formula & space group & method & remark & formation enthalpy [eV per atom] \\
\hline
VNbHf₂N₄ & Cm, monoclinic & HSE06 & doubtful: it includes the strain energy of another functional's geometry & -1.5 \\
CoAsS & P2₁3, cubic & r2SCAN & - & -0.5 \\
Ni₆MgAs₂P₂ & Amm2, orthorhombic & PBEsol & - & -0.5 \\
GaCo₂Nb₂Sb & I4̄2d, tetragonal & PBEsol & - & -0.4 \\
chalcopyrite CuGaS2 & I-42d & PBEsol & - & -0.6 \\
AlGaTi & I4₁/amd, tetragonal & PET-OMat-S (machine-learned potential) & - & -0.4 \\
Ga₄AlZn₃ & R3̄m, rhombohedral & r2SCAN+D3(BJ) & doubtful: it includes the strain energy of another functional's geometry & 0.1 \\
In5GaTeSe5 & Cm & SCAN & doubtful: it includes the strain energy of another functional's geometry & -0.6 \\